Simulation summary

- Ag₃ScAs₂O₈ (No. 12), ε_biax = +2.4% in the (100) plane: DD-PBE0 calculated band-gap energy 3.13 eV
- GaIn₂Mg₃Ba₃ (No. 189): PET-OMAD-S (machine-learned potential) volume 31.5 Å3/atom
- KPrS2 (R-3m), +0.8% biaxial strain in the (0001) plane: GGA-PBEsol (remark: doubtful: the cell may not be fully relaxed) mean nearest-neighbor separation 2.914 angstrom, smallest first-neighbour distance of sulfur 2.816 angstrom, longest S bond length in the first coordination shell 2.816 angstrom
- CdAg₂GeSe₃Te (No. 8): r2SCAN meta-GGA a-axis lattice constant 8.579 angstrom, b 8.427 angstrom, cell parameter along the c axis 7.441 angstrom, D_calc 5.720 g/cm^3, mean nearest-neighbor separation 2.515 angstrom, lattice parameter β (conventional cell) 124.3 degrees
- AuPTe (No. 8), uniaxial strain ∥ [010]: +2.4%, transverse dimensions constant: r2SCAN meta-GGA (remark: doubtful: it relaxed to a cell whose proportions differ from the given one's by over 8%) D(E) averaged from about 0.2 eV below to about 0.2 eV above EF 0.234 states/eV per atom, average band velocity magnitude at EF 6.385 10⁵ m/s, strain energy per atom 5.574 meV atom⁻¹, uniaxial stress (+ tensile, − compressive) 3.068 GPa
- Sn₄CuCoNi₂ (No. 164): r2SCAN meta-GGA D(E) averaged from about 0.2 eV below to about 0.2 eV above EF 0.565 states/eV per atom, modulus of rigidity (Hill average) 54.37 GPa, E_VRH 141.5 GPa, C11 172.2 GPa, C12 98.22 GPa, C13 80.21 GPa
- Sn₂PdAuNi₈ (No. 156): TM calculated band-gap energy 0.00 eV
- Pt₇Mn (No. 139), +1.5% uniaxial strain parallel to [001]: GGA-PBEsol (remark: doubtful: the k-mesh, or the interpolation on it, may be too coarse) strain energy per atom 1.962 meV atom⁻¹, uniaxial stress (+ tensile, − compressive) 2.880 GPa
- Co₆BSnPb (No. 216): GGA-PBEsol D(E) averaged from about 0.4 eV below to about 0.4 eV above EF 1.288 states/eV per atom, spin polarization near EF -28.59 %, largest single-site spin moment (m_max) 0.478 μB
- VZr₈ (No. 139), (001) in-plane biaxial strain of +3%, no out-of-plane cell relaxation: PET-OMat-S (machine-learned potential) strain energy per atom 20.75 meV atom⁻¹, half-trace of the in-plane stress tensor (compression negative) 4.868 GPa
- YbBiO4 (I41/amd): HSE06 hybrid DFT (remark: doubtful: the cell is unstable against strain in DFT) bulk modulus K 130 GPa
- Al₂Pb₂O₅ (No. 71): DD-RSH-CAM calculated minimum vertical band gap 4.608 eV
- Pt₃Ta₂ (No. 63): GGA-PBEsol enthalpy of formation -0.67 eV atom⁻¹
- IrRhPb4 (P4/mmm): PET-OMat-S (machine-learned potential) bulk modulus K 83 GPa
- BiMnO₃ (No. 221): GGA-PBEsol enthalpy of formation -1.37 eV atom⁻¹
- VTiHf₂O₈ (No. 12): r2SCAN meta-GGA magnetic moment 0.08 μ_B/atom
- TiTa2Mo4 (C2/m): r2SCAN meta-GGA D(E) averaged from about 0.2 eV below to about 0.2 eV above EF 0.709 states/eV per atom
- ruthenium tetroxide (No. 15), P = 3 GPa: HSE06+D3 calculated minimum vertical band gap 3.733 eV
- AgRu₅MoW (No. 38), (001) in-plane biaxial strain of +2.4%, no out-of-plane cell relaxation: GGA-PBEsol strain energy per atom 33.22 meV atom⁻¹, half-trace of the in-plane stress tensor (compression negative) 15.04 GPa
- Pb₅S₂I₆ (No. 12): r²SCAN+rVV10 enthalpy of formation -0.92 eV atom⁻¹
- Sn₆TeSe (No. 25), ε_biax = -1.6% in the (010) plane: GGA-PBEsol volume 26.9 Å3/atom
- Al₄NP₂As (No. 25): DFT-LDA calculated band-gap energy 0.00 eV
- NiFe₂B (No. 82), +1.5% uniaxial strain parallel to [100]: GGA-PBEsol D(E) averaged from about 0.4 eV below to about 0.4 eV above EF 0.931 states/eV per atom, spin polarization near EF -17.07 %, largest single-site spin moment (m_max) 1.877 μB, strain energy per atom 0.558 meV atom⁻¹, uniaxial stress (+ tensile, − compressive) 1.398 GPa
- Al3PAs2 (I-4m2): GGA-PBEsol bulk modulus K 77 GPa